Compound & Symmetry & Case & Method & Result \\
\hline
Ba2SrPt3Sb3 & R32 & Bi substituting for Sb, 1 in 12 & DFT-PBEsol & ΔE_sub 0.60 eV \\
Ge2Si & P3m1 & neutral vacant Ge site (Va(Ge)) (site 8 of 8), 36-atom cell & DFT-PBE & total magnetization of the cell 0.087 Bohr magnetons; largest local magnetic moment (spin contribution) 0.009 Bohr magnetons \\
cerium monotelluride(110) & Pm-3m & 5.3 Å film & DFT (LDA) & net magnetization 0.73 Bohr magnetons per atom \\
InGa2AlO6 & R3 & Hg-on-Al substitution (Hg(Al)), 1 in 4 & DFT-PBE & ΔE_sub 8.67 eV \\